Computed values

| compound | symmetry | theory | lattice parameter a [angstrom] | cell length c [angstrom] | crystal density [g/cm³] | average nearest-neighbor distance [angstrom] | shortest O–X distance (X in the first shell) [angstrom] | largest O–ligand distance in the first coordination shell [angstrom] |
|---|---|---|---|---|---|---|---|---|
| Pb₂SnNb₃O₉ | P3̄m1, No. 164 | GGA-PBEsol | 5.724 | 6.939 | 8.060 | 2.180 | 2.017 | 2.017 |